Simulation summary

Task: estimate the CCSD(T)//ωB97X-D3(BJ) result for the gas-phase dissociative ionization e⁻ + Htriaz → (CH3)2CHNHNNC(CH3)2⁺ + H + 2 e⁻ (parent molecule: 1,3-diisopropyltriazene).
Answer: thermochemical threshold energy at 0 K 9.38 eV

Q: What does r2SCAN-D4//ωB97X-D3(BJ) give for the gas-phase dissociative electron attachment e⁻ + ScEt3 → ScEt2 + C2H5⁻ (remark: not checked against measurements)?
A: The thermochemical threshold energy at 0 K is 3.19 eV.

Q: What does ωB97M-V//ωB97X-D3(BJ) give for the gas-phase dissociative ionization of the YCl$_3$–tetrahydrofuran complex to YCl$_3$⁺, free neutral THF and 2 electrons (thf: tetrahydrofuran) (remark: not checked against measurements)?
A: The thermochemical threshold energy at 0 K is 12.20 eV.

Q: What does B2GP-PLYP-D3(BJ)//ωB97X-D3(BJ) give for the gas-phase ion-pair formation e⁻ + ScH(iPr)2 → Sc(iPr)2⁺ (rearranged) + H⁻ + e⁻ (remark: not checked against measurements)?
A: The thermochemical threshold energy at 0 K is 7.46 eV.

Q: What does B2GP-PLYP-D3(BJ)//ωB97X-D3(BJ) give for the gas-phase dissociative ionization e⁻ + HfCp(NMe2)3 → HfCp(NMe2)2 + NMe2⁺ (rearranged) + 2 e⁻ (remark: not checked against measurements)?
A: The thermochemical threshold energy at 0 K is 9.73 eV.

Task: estimate the PBE0-D3(BJ)//ωB97X-D3(BJ) result for the gas-phase ion-pair formation e⁻ + PtCl2(tmeda) → PtCl2⁻ + tmeda⁺ + e⁻ (tmeda: tetramethylethylenediamine) (remark: not checked against measurements).
Answer: thermochemical threshold energy at 0 K 6.62 eV

Task: estimate the B2GP-PLYP-D3(BJ)//ωB97X-D3(BJ) result for the gas-phase dissociative ionization e⁻ + Cr(CO)4(NMe3) → Cr(CO)3(NMe3) + CO⁺ + 2 e⁻ (remark: not checked against measurements).
Answer: thermochemical threshold energy at 0 K 15.59 eV

Q: What does ωB97M-V//ωB97X-D3(BJ) give for the gas-phase dissociative electron attachment e⁻ + Co(C2Me2)(CO)2(NO) → Co(C2Me2)(CO)2⁻ + NO (C2Me2: 2-butyne) (remark: not checked against measurements; the double hybrid and the other functionals disagree; spin-contaminated)?
A: The thermochemical threshold energy at 0 K is -0.38 eV.

Q: What does ωB97M-V//ωB97X-D3(BJ) give for the gas-phase dissociative ionization e⁻ + Y(NMe2)2(OH) → Y(NMe2)2 + OH⁺ + 2 e⁻ (remark: not checked against measurements)?
A: The thermochemical threshold energy at 0 K is 18.42 eV.

Q: What does ωB97M-V//ωB97X-D3(BJ) give for the gas-phase ion-pair formation e⁻ + Si(NMe2)3(OEt) → Si(NMe2)2(OEt)⁻ + NMe2⁺ (rearranged) + e⁻ (remark: not checked against measurements)?
A: The thermochemical threshold energy at 0 K is 8.88 eV.

Q: What does B2GP-PLYP-D3(BJ)//ωB97X-D3(BJ) give for the gas-phase dissociative electron attachment e⁻ + Nb(iPr)F4 → Nb(iPr)F3 + F⁻ (remark: not checked against measurements)?
A: The thermochemical threshold energy at 0 K is 2.05 eV.

Q: What does ωB97M-V//ωB97X-D3(BJ) give for the gas-phase dissociative electron attachment e⁻ + CoH(cod) → CoH⁻ + cod (cod: 1,5-cyclooctadiene) (remark: not checked against measurements; a ground state's spin is unsure)?
A: The thermochemical threshold energy at 0 K is 0.98 eV.

Task: estimate the r2SCAN-D4//ωB97X-D3(BJ) result for the gas-phase dissociative electron attachment e⁻ + Te(NEt2)(OH) → Te(OH)⁻ + NEt2 (remark: not checked against measurements).
Answer: thermochemical threshold energy at 0 K 0.03 eV

Task: estimate the B2GP-PLYP-D3(BJ)//ωB97X-D3(BJ) result for the gas-phase dissociative ionization e⁻ + S(NEt2)2 → S(NEt2)⁺ + NEt2 + 2 e⁻ (remark: not checked against measurements).
Answer: thermochemical threshold energy at 0 K 9.34 eV

Q: What does B2GP-PLYP-D3(BJ)//ωB97X-D3(BJ) give for the gas-phase dissociative electron attachment e⁻ + AsCl2(OiPr) → AsCl(OiPr)⁻ + Cl (remark: not checked against measurements)?
A: The thermochemical threshold energy at 0 K is 2.07 eV.

Task: estimate the PBE0-D3(BJ)//ωB97X-D3(BJ) result for the gas-phase ion-pair formation e⁻ + Mo(NtBu)2(NMe2)2 → Mo(NtBu)2(NMe2)⁻ + NMe2⁺ (rearranged) + e⁻ (remark: not checked against measurements).
Answer: thermochemical threshold energy at 0 K 8.02 eV